Formula	System	Theory	Remark	Result
amorphous SiO2 with 4.1 OH per nm²	reaction O-[C4H12NSi]* + Ti(NMe2)4 → O-Ti(NMe2)3* + [C4H12NSi]NMe2 (Ti(NMe2)4 = tetrakis(dimethylamido)titanium) at a full inhibitor layer of bis(dimethylamino)dimethylsilane (bound by SiMe2(NMe2)2 + H* → SiC4H12N* + C2H7N; 2.1 per nm²), less one molecule per cell,, 1.45 nm² cell	ωB97M-V//r2SCAN+rVV10	not checked against measurements; one patch of a glass that a learned potential made; the reference layer relaxed to a lower form; the slab has a lower form	energy of the adsorbed products relative to the separated reactants -0.21 eV; E(separated products) − E(separated reactants) -0.29 eV
e + AsCl2 → Cl + AsCl+ + 2e (dissociative ionization, gas phase)	-	B2GP-PLYP-D3(BJ)//ωB97X-D3(BJ)	not checked against measurements	thermodynamic threshold (T = 0 K) 12.01 eV
hydroxylated monoclinic HfO2(-111) with 2.3×10¹⁴ cm⁻² terminal and 2.3×10¹⁴ cm⁻² bridging OH groups	reaction O-H* + O-HfBr3* → (O)2HfBr2* + HBr (later ligand exchange; following O-H* + HfBr4 → O-HfBr3* + HBr; the grafted Hf is bonded to two O and one OH of the surface), A = 1.31 nm² per surface cell	rev-vdW-DF2//r2SCAN+rVV10	r2SCAN+rVV10 missed its lab check on barriers; a lower path may exist; other bonds change too; the saddle may be that of another motion	activation energy 1.79 eV; reverse barrier from the adsorbed products 0.10 eV; overall energy barrier including desorption (largest rise from any state to a later one) 2.21 eV
pseudomorphic V on W(100)	2 monolayers	r2SCAN+rVV10	the slab's magnetism may be an artefact	work function, φ 3.65 eV; nearest-neighbor distance from the first layer to substrate W 2.69 Å; average Bader charge of the first-layer atoms 0.37 e; absolute Hirshfeld spin moment per atom of the top layer 1.95 μ_B; εd − EF (top layer) 1.05 eV